With RPBE, we obtain for a single Y adatom on Ni(100) a d_min(adatom–Ni) at the lowest-energy adsorption site of 2.62 angstrom, a height above the topmost atom of the clean surface at the most stable adsorption site of 1.91 angstrom, a net Bader charge at the lowest-energy adsorption site of 1.32 e and an abs(ms) of the adatom from Hirshfeld partitioning, lowest-energy adsorption site of 0.24 μ_B.
With r²SCAN+rVV10, we obtain for an isolated Pt adatom on the bare NiAl(110) surface a d_min(adatom–Ni) at the lowest-energy adsorption site of 2.43 angstrom, a height above the topmost atom of the clean surface at the most stable adsorption site of 1.54 angstrom, a net Bader charge at the lowest-energy adsorption site of -1.25 e and an abs(ms) of the adatom from Hirshfeld partitioning, lowest-energy adsorption site of 0.00 μ_B.
Calculations on an isolated W adatom on Cu(100) whose top layer contains Ni at a fraction of 1/4 with r²SCAN+rVV10 (remark: functionals disagree on its spin; the added element's arrangement is assumed) yield a d_min(adatom–Ni) at the lowest-energy adsorption site of 2.25 angstrom, a height above the topmost atom of the clean surface at the most stable adsorption site of 1.53 angstrom, a net Bader charge at the lowest-energy adsorption site of 0.35 e and an abs(ms) of the adatom from Hirshfeld partitioning, lowest-energy adsorption site of 2.29 μ_B.